compound, space group, system, functional, avg. NN distance r_NN [Å], vertical distance between the film's topmost and bottommost nuclei [Å], closest atom–atom distance [Å]
L12 LaPd3, Pm-3m, "(1 1 1) face, slab thickness = 4.9 Å", DFT-PBE, 2.853, 2.850, 2.801